Calculated properties

MgSe2 (R-3m), neutral Se on the Mg site (Se_Mg), 24-atom supercell by PBEsol+D3 (remark: doubtful: the cell's symmetry or starting geometry may have kept it from a lower structure) → theoretical HOMO-LUMO gap 0.000 eV
F4PbPd (I4/mcm), Fe substituting for Pd (Fe_Pd), 1/4 substitution by DD-RSH-CAM → theoretical HOMO-LUMO gap 4.618 eV, total spin moment per cell 4 μ_B, largest single-site spin moment (m_max) 3.683 μ_B
Al3In2N7Sc2 (R-3m), P substituting for N (P_N) (next to 3 Al and 3 Sc), x_P = 14.3% by WC → theoretical HOMO-LUMO gap 0.000 eV
8H-silicon carbide, Cl substituting for C (Cl_C) (site 3 of 4), x_Cl = 12.5% by optB88-vdW → theoretical HOMO-LUMO gap 0.000 eV
Ge11Si2Sn3 (P3m1), neutral Sn on the Ge site (Sn_Ge) (site 3 of 11), 48-atom supercell by HISS → theoretical HOMO-LUMO gap 0.070 eV
ε-indium monoselenide, Re substituting for In (Re_In) (site 1 of 2), x_Re = 25% by DD-r²SCANH (remark: doubtful: the moment doesn't fit the electron count, so bands are partly filled on this k-mesh) → theoretical HOMO-LUMO gap 0.000 eV, total spin moment per cell 0.875 μ_B, largest single-site spin moment (m_max) 0.636 μ_B
FeNiSb6 (C2/m) by SG4 → theoretical HOMO-LUMO gap 0.133 eV
Al3N8Sc5 (P2/m), neutral Sc vacancy defect (Vac_Sc) (site 2 of 4), 32-atom supercell by HSE06 hybrid DFT → theoretical HOMO-LUMO gap 0.000 eV
2H-WS2 (P63/mmc), Mg substituting for W, 1 in 8 by r²SCAN+D3(BJ) → theoretical HOMO-LUMO gap 0.000 eV
VPO4F (C2/c) by HSE06 hybrid DFT → theoretical HOMO-LUMO gap 2.866 eV, largest single-site spin moment (m_max) 0.999 μ_B
orthorhombic MgSiN2 (Pna21), Mo substituting for Mg, 1 in 8 by DD-PBE0 → theoretical HOMO-LUMO gap 2.601 eV, total spin moment per cell 2 μ_B, largest single-site spin moment (m_max) 1.148 μ_B
orthorhombic calcium titanate, Ag substituting for Ti (Ag_Ti), 1/8 substitution by DFT (PBEsol) → theoretical HOMO-LUMO gap 0.000 eV
tavorite LiFeSO4F (P-1) by HISS → theoretical HOMO-LUMO gap 5.811 eV, largest single-site spin moment (m_max) 3.603 μ_B
Cd6S2Se3Te (Cm), Bi substituting for Se (site 2 of 3), 1 in 9 by DFT (PBEsol) (remark: doubtful: the moment doesn't fit the electron count, so bands are partly filled on this k-mesh) → theoretical HOMO-LUMO gap 0.000 eV
Hf3S6Se4Zr2 (P3m1), Sc substituting for Zr (Sc_Zr) (next to 6 S), 1/6 substitution by r²SCAN+D3(BJ) → theoretical HOMO-LUMO gap 0.000 eV
B2CuO5Ra (C2), Al substituting for Cu (Al_Cu), x_Al = 20% by HSE06 hybrid DFT (remark: doubtful: the k-mesh, or the interpolation on it, may be too coarse) → theoretical HOMO-LUMO gap 0.099 eV